Calculated properties

[r2SCAN+rVV10] SiO2(101) surface (α-cristobalite) bearing 4.9 OH/nm² as single silanols, reaction Sn-O-H* + HfCl4 → Sn-O-HfCl3* + HCl (next cycle's ligand exchange; following O-H* + SnCl4 → O-SnCl3* + HCl and then O-SnCl3* + H2O → O-SnCl2(OH)* + HCl and then O-SnCl2(OH)* + H2O → O-SnCl(OH)2* + HCl and then O-SnCl(OH)2* + H2O → O-Sn(OH)3* + HCl; the grafted Sn is bonded to one O and one OH of the surface), 1.63 nm² simulation cell: H-Cl distance at the transition state (a bond that the reaction forms) = 1.31 Å, Hf-O distance at the transition state (a bond that the reaction forms) = 1.98 Å, O-H distance at the transition state (a bond that the reaction breaks) = 1.85 Å, Hf-Cl distance at the transition state (a bond that the reaction breaks) = 2.85 Å, lower bound on the transition state's imaginary frequency = 55 cm-1